DFT results

We ran DFT-r2SCAN on La3Mg2Zn9 [Immm] and found that its real relative permittivity (n² − k²) at 633 nm is -7.7 and its imaginary dielectric function ε2(633 nm) is 23.

We ran DFT-r2SCAN on Sr2Pd3AgZn4 [P-4m2] and found that its real relative permittivity (n² − k²) at 633 nm is -13 and its imaginary dielectric function ε2(633 nm) is 12.

We ran DFT-r2SCAN on SrIrZnSn [R3m] and found that its real relative permittivity (n² − k²) at 633 nm is -8.6 and its imaginary dielectric function ε2(633 nm) is 11.

When Hf₂CuAl₃ [P6₃/mmc] is calculated with DFT-r2SCAN, the real relative permittivity (n² − k²) at 633 nm is 3.1 and the imaginary dielectric function ε2(633 nm) is 23.

We ran DFT-r2SCAN on Pd₃Al₇ [Im3̄m] and found that its real relative permittivity (n² − k²) at 633 nm is 2.2 and its imaginary dielectric function ε2(633 nm) is 26.

We ran DFT-r2SCAN on LaMn₂Si₂ [I4/mmm] and found that its real relative permittivity (n² − k²) at 633 nm is 14 and its imaginary dielectric function ε2(633 nm) is 20.

We ran DFT-r2SCAN on Sc₈PTe₃Se₃ [R3̄m] and found that its real relative permittivity (n² − k²) at 633 nm is -2.2 and its imaginary dielectric function ε2(633 nm) is 8.7.

When RhIr2Cu [C2/m] is calculated with DFT-r2SCAN, the real relative permittivity (n² − k²) at 633 nm is -26 and the imaginary dielectric function ε2(633 nm) is 32.

We ran DFT-r2SCAN on MnPt₆Al [P4/mmm] and found that its real relative permittivity (n² − k²) at 633 nm is -0.21 and its imaginary dielectric function ε2(633 nm) is 27.

We ran DFT-r2SCAN on Ta₄Mo₃ [C2/m] and found that its real relative permittivity (n² − k²) at 633 nm is -0.04 and its imaginary dielectric function ε2(633 nm) is 24.

We ran DFT-r2SCAN on Ca₂RhAu₃Ga₄ [P4̄m2] and found that its real relative permittivity (n² − k²) at 633 nm is -12 and its imaginary dielectric function ε2(633 nm) is 18.

We ran DFT-r2SCAN on YSc2S3 [Immm] and found that its real relative permittivity (n² − k²) at 633 nm is -5.9 and its imaginary dielectric function ε2(633 nm) is 2.2.

We ran DFT-r2SCAN on LaRhPt₂Ga₄ [R3̄m] and found that its real relative permittivity (n² − k²) at 633 nm is -0.76 and its imaginary dielectric function ε2(633 nm) is 14.

We ran DFT-r2SCAN on Zr₃Al [I4/mmm] and found that its real relative permittivity (n² − k²) at 633 nm is -0.37 and its imaginary dielectric function ε2(633 nm) is 22.

When Hf₆MnFe₅ [Immm] is calculated with DFT-r2SCAN, the real relative permittivity (n² − k²) at 633 nm is 14 and the imaginary dielectric function ε2(633 nm) is 27.

When BaCaMg₆ [Amm2] is calculated with DFT-r2SCAN, the real relative permittivity (n² − k²) at 633 nm is -14 and the imaginary dielectric function ε2(633 nm) is 9.0.

When NbIr4Zn3 [P4/mmm] is calculated with DFT-r2SCAN, the real relative permittivity (n² − k²) at 633 nm is 14 and the imaginary dielectric function ε2(633 nm) is 20.

When Sc3ZrP4 [Cmmm] is calculated with DFT-r2SCAN, the real relative permittivity (n² − k²) at 633 nm is 9.0 and the imaginary dielectric function ε2(633 nm) is 10.

We ran DFT-r2SCAN on Hf₃Cu₂ [I4/mmm] and found that its real relative permittivity (n² − k²) at 633 nm is 2.5 and its imaginary dielectric function ε2(633 nm) is 27.

When Hf₂Ni₂Sn [P4/mbm] is calculated with DFT-r2SCAN, the real relative permittivity (n² − k²) at 633 nm is 6.7 and the imaginary dielectric function ε2(633 nm) is 23.

We ran DFT-r2SCAN on Mg₇Zn₃ [C2/m] and found that its real relative permittivity (n² − k²) at 633 nm is -32 and its imaginary dielectric function ε2(633 nm) is 18.

When Ti₄Au₂CN [P3̄m1] is calculated with DFT-r2SCAN, the real relative permittivity (n² − k²) at 633 nm is 0.43 and the imaginary dielectric function ε2(633 nm) is 17.

When CeB₂C [R3̄m] is calculated with DFT-r2SCAN, the real relative permittivity (n² − k²) at 633 nm is 4.4 and the imaginary dielectric function ε2(633 nm) is 15.

When YMg₂Pd₅ [I4/mmm] is calculated with DFT-r2SCAN, the real relative permittivity (n² − k²) at 633 nm is 0.52 and the imaginary dielectric function ε2(633 nm) is 17.